Q: What does harmonic transition-state theory on rev-vdW-DF2 give for HCOOH* → CHOH* + O* on Ir(211) precovered with 1.6 hfac nm⁻² (1.82 nm² cell, hfac: hexafluoroacetylacetonate) (remark: this method missed its lab check on clean surfaces' barriers)?
A: The log10(k<sub>f</sub>/s⁻¹) at 200 °C is 1.9, the log10(k<sub>f</sub>/s⁻¹) at 300 °C is 3.7, the log10(k<sub>f</sub>/s⁻¹) at 400 °C is 5.0 and the log10 of the reverse rate coefficient in s⁻¹ per surface site at 300 °C, for unit coverages of the reacting species is 2.9.

Q: What does harmonic transition-state theory on optB88-vdW//rev-vdW-DF2 give for H<sub>2</sub>O(ads) → OH(ads) + H(ads) on MeCp-covered Rh(211) (1.7 MeCp/nm²) (surface cell area 1.78 nm²) (remark: the same calculation in rev-vdW-DF2 missed its lab check on clean surfaces' barriers; the layer rearranges into a lower form than its reference; the layer has a lower arrangement that the search missed; counts from the reactant's rearranged layer)?
A: The log10(k<sub>f</sub>/s⁻¹) at 200 °C is 7.4, the log10(k<sub>f</sub>/s⁻¹) at 300 °C is 8.3 and the log10(k<sub>f</sub>/s⁻¹) at 400 °C is 8.9.

Q: What does harmonic transition-state theory on optB88-vdW//rev-vdW-DF2 give for the dissociation of adsorbed CH<sub>3</sub>CH<sub>2</sub>OH into CH<sub>2</sub>CH<sub>2</sub>OH* and H* on Ru(0001) bearing 1.3 2,3-dimethyl-1,3-butadiene per nm² (1.59 nm² cell, dmbd: 2,3-dimethylbutadiene) (remark: the same calculation in rev-vdW-DF2 missed its lab check on clean surfaces' barriers)?
A: The log10(k<sub>f</sub>/s⁻¹) at 200 °C is 5.4, the log10(k<sub>f</sub>/s⁻¹) at 300 °C is 6.5, the log10(k<sub>f</sub>/s⁻¹) at 400 °C is 7.4 and the log10 of the reverse rate coefficient in s⁻¹ per surface site at 300 °C, for unit coverages of the reacting species is 6.9.

Q: What does harmonic transition-state theory on r2SCAN+rVV10//rev-vdW-DF2 give for the CH<sub>3</sub>CH<sub>2</sub>OH* → CH<sub>2</sub>CH<sub>2</sub>OH* + H* step on Mo(110) with a PhCH3 precoverage of 1.1 nm⁻² (surface cell area 1.75 nm²) (remark: the same calculation in rev-vdW-DF2 missed its lab check on clean surfaces' barriers)?
A: The log10(k<sub>f</sub>/s⁻¹) at 200 °C is 5.6, the log10(k<sub>f</sub>/s⁻¹) at 300 °C is 6.7, the log10(k<sub>f</sub>/s⁻¹) at 400 °C is 7.5 and the log10 of the reverse rate coefficient in s⁻¹ per surface site at 300 °C, for unit coverages of the reacting species is 0.7.